Computed values

Calculations on LaAlO3 (Imma) with r²SCAN+rVV10 with PBEsol's Born charges and ε∞ (remark: its symmetry isn't settled) yield a static dielectric constant κ (at 0 K) of 26.2.
With PBEsol, we obtain for perovskite SmScO3 a static dielectric constant κ (at 0 K) of 25.2.
Calculations on perovskite CaHfO3 with r²SCAN+rVV10 with PBEsol's Born charges and ε∞ yield a static dielectric constant κ (at 0 K) of 27.2.
Calculations on NdGaO3 (Pnma) with PBEsol yield a static dielectric constant κ (at 0 K) of 20.6.
With LDA, we obtain for Sr4Ti3O10 (Cmce) (remark: the same calculation in r2SCAN+rVV10 missed its lab check; functionals disagree over twofold along one direction; the soft mode is very sensitive to the pseudopotentials) a static dielectric constant κ (at 0 K) of 148.0.
Calculations on Sr2SnO4 (P42/ncm) with LDA yield a static dielectric constant κ (at 0 K) of 14.1.
With r²SCAN+rVV10 with PBEsol's Born charges and ε∞, we obtain for PbHfO3 (R3c) (remark: not checked against measurements; the cell is polar, so this may be a frozen ferroelectric's response) a static dielectric constant κ (at 0 K) of 84.2.
With r²SCAN+rVV10 with PBEsol's Born charges and ε∞, we obtain for Ca2SnO4 (Pbca) a static dielectric constant κ (at 0 K) of 12.4.
With r²SCAN+rVV10 with PBEsol's Born charges and ε∞, we obtain for orthorhombic CaGeO3 perovskite a static dielectric constant κ (at 0 K) of 17.8.
With r²SCAN+rVV10 with PBEsol's Born charges and ε∞, we obtain for orthorhombic NaTaO3 (Pnma) (remark: this method missed its lab check; the soft mode is very sensitive to the pseudopotentials) a static dielectric constant κ (at 0 K) of 127.0.
With LDA, we obtain for Ba3Hf2O7 (I4/mmm) a static dielectric constant κ (at 0 K) of 34.0.
With PBEsol, we obtain for rhombohedral BiAlO3 (R3c) (remark: not checked against measurements; the cell is polar, so this may be a frozen ferroelectric's response) a static dielectric constant κ (at 0 K) of 53.8.
Calculations on orthorhombic LaScO3 with r²SCAN+rVV10 with PBEsol's Born charges and ε∞ yield a static dielectric constant κ (at 0 K) of 29.7.
With LDA, we obtain for AgTaO3 (R-3c) (remark: the same calculation in r2SCAN+rVV10 missed its lab check; the soft mode is very sensitive to the pseudopotentials) a static dielectric constant κ (at 0 K) of 221.0.
Calculations on orthorhombic LaGaO3 (Pnma) with LDA yield a static dielectric constant κ (at 0 K) of 25.9.
Calculations on rock salt SrO (Fm-3m) with r²SCAN+rVV10 with PBEsol's Born charges and ε∞ yield a static dielectric constant κ (at 0 K) of 17.0.
Calculations on TbScO3 (Pnma) with r²SCAN+rVV10 with PBEsol's Born charges and ε∞ yield a static dielectric constant κ (at 0 K) of 24.9.
Calculations on SmAlO3 (Pnma) with r²SCAN+rVV10 with PBEsol's Born charges and ε∞ yield a static dielectric constant κ (at 0 K) of 19.7.
Calculations on orthorhombic DyAlO3 with r²SCAN+rVV10 with PBEsol's Born charges and ε∞ yield a static dielectric constant κ (at 0 K) of 16.5.
With PBEsol, we obtain for Ba3Ti2O7 (Fmm2) (remark: the same calculation in r2SCAN+rVV10 missed its lab check; functionals disagree over twofold along one direction; functionals disagree on how polar it is; the cell is polar, so this may be a frozen ferroelectric's response) a static dielectric constant κ (at 0 K) of 56.6.
Calculations on perovskite LaErO3 with PBEsol yield a static dielectric constant κ (at 0 K) of 37.4.
Calculations on Sr2ZrO4 (P42/ncm) with PBEsol yield a static dielectric constant κ (at 0 K) of 23.3.